DFT results

## GdCu2 (Imma)
hybrid DFT (HSE06) results
V/N: 18.7 Å³ per atom

## ZnSiSbAs (I212121), 1 + 1 superlattice
DFT (r2SCAN) results
enthalpy of formation: -0.11 eV/atom

## CsBaSb (P4/nmm)
DFT-PBEsol results
average electron effective mass: 0.26 m0

## Nd2InTl (P4/mmm)
DFT (LDA) results
DOS within ~0.4 eV of EF: 4.563 states/eV per atom
spin polarisation near the Fermi level: 83.78 %
maximum local spin moment: 3.435 μ_B

## MnFePt2Ni4 (P-4m2), 1/1 superlattice
DFT (LDA) results
DOS within ~0.4 eV of EF: 1.349 states/eV per atom
spin polarisation near the Fermi level: -7.74 %
maximum local spin moment: 3.248 μ_B

## Ca2Ir3Pb (R-3m)
DFT-PBEsol results
cell parameter a: 5.507 Å
cell length c: 13.30 Å
crystal density: 12.32 g/cm³
mean nearest-neighbor separation: 2.879 Å
mean nearest-neighbour (NN) distance of iridium for a coordination number of 6: 2.745 Å

## 1T-VTe2 (P-3m1)
BEEF-vdW results
enthalpy of formation: -0.28 eV/atom

## Sr4CdInSi2 (Pmm2), 1/1 superlattice
DFT (r2SCAN) results
mean nearest-neighbour (NN) distance of cadmium for a coordination number of 2: 2.722 Å

## ordered KBr0.5Cl0.5 (P4/nmm), 2/2 superlattice
DFT-PBEsol results
ε∞ (isotropic average): 2.500
long-wavelength index of refraction (isotropic average): 1.581
Δn (ne − no): -0.003

## Cd3Zn3Se2Te4 (Pm)
Stillinger-Weber (force field) results
Hill-averaged shear modulus GH: 24.74 GPa
modulus of elasticity (Hill average): 64.59 GPa
largest normal-mode wavenumber at the simulation cell's Brillouin-zone center: 295.6 cm⁻¹
νH: 0.305
longitudinal wave speed cL in a polycrystal: 3.923 km s⁻¹
transverse sound velocity vt of the polycrystalline aggregate: 2.077 km s⁻¹

## Hf4AgHgN2 (P-6m2), 1 + 1 superlattice
PET-OMAD-S (machine-learned potential) results
enthalpy of formation: -1.05 eV/atom

## PbSeS (P4/mbm), 1/1 superlattice
DFT-PBEsol results
DOS within ~0.4 eV of EF: 0.086 states/eV per atom

## paramontroseite VO2 (Pnma)
vdW-DF-C09 results
DOS within ~0.4 eV of EF: 0.513 states/eV per atom
spin polarisation near the Fermi level: 88.87 %
maximum local spin moment: 1.002 μ_B

## Sc2MnFeCoAl (P2/m), 2/2 superlattice
DFT (r2SCAN) results
DOS within ~0.4 eV of EF: 0.821 states/eV per atom
spin polarisation near the Fermi level: -25.13 %
maximum local spin moment: 2.616 μ_B

## ZrTaV2GeSi (P4mm), 1 + 1 superlattice
SevenNet-0 (machine-learned potential) results
compression modulus: 176 GPa

## MoRuSi (P-6m2)
mBEEF results
enthalpy of formation: -0.32 eV/atom